Formula, Symmetry, Case, Method, Lattice constant a [Å], Lattice constant c [Å], Density [g/cm³], Mean distance to the nearest neighbour [Å], Shortest distance from N to its first shell of neighbours [Å], Longest distance from N to its first shell of neighbours [Å], measured
δ-MoN, P63mc, -1.5% uniaxial strain along [0001], PBEsol, 5.706, 5.543, 9.344, 2.126, 2.114, 2.189, "unstrained MoN (hexagonal, P63mc): a = 5.725, c = 5.608 Å (superstructure cell with doubled axes); unstrained MoN (phase not stated): density = 9180 kg/m³, or 9.18 g/cm³"